compound  space group  functional  Hill shear modulus [GPa]  VRH-averaged elastic modulus E [GPa]  highest Γ-point phonon frequency of the simulation cell [cm^-1]  mixing energy relative to ScPd$_8$ and ZrPd$_8$ in the I4/mmm structure [meV per atom]  VRH Poisson's ratio  isotropic aggregate V$_P$ [km s⁻¹]
ZrScPd$_{16}$  C2/m  PET-MAD-S 1.6 (machine-learned potential)  52.00  140.4  213.2  -0.853  0.350  4.524